Calculated properties

- amorphous Si$_{0.35}$Se$_{0.65}$: r²SCAN+rVV10 (remark: a learned potential made the glass) ρ 3.271 g/cm^3, elastic modulus (E) 14.959 GPa, mean coordination number (MCN) 2.697, avg. bond length 2.295 Å, formation energy per atom -0.376 eV atom⁻¹
- amorphous Al41Ta32La27 oxide: r2SCAN meta-GGA (remark: a learned potential made the glass) total dielectric constant (electronic + ionic) 14.706
- amorphous zirconium oxynitride (N/(N+O) = 0.5): r²SCAN+rVV10 (remark: a learned potential made the glass) electronic dielectric constant 6.58, static dielectric constant (electronic + ionic) 30.7
- amorphous Si23As17Te60: r²SCAN+rVV10 (remark: a learned potential made the glass) harmonic lattice specific heat C$_{V}$ at 100 K 0.178 kJ/(kg K), harmonic lattice specific heat C$_{V}$ at 150 K 0.209 kJ/(kg K), harmonic lattice specific heat C$_{V}$ at 200 K 0.227 kJ/(kg K), harmonic lattice specific heat C$_{V}$ at 250 K 0.237 kJ/(kg K), harmonic lattice specific heat C$_{V}$ at 300 K 0.244 kJ/(kg K), harmonic lattice specific heat C$_{V}$ at 400 K 0.250 kJ/(kg K)